Simulation summary

MnFe2Co2 (Fmmm) by MACE-MPA-0 (machine-learned potential) => minimum optical phonon frequency ω_min at the Γ point (imaginary modes negative) 31.81 cm-1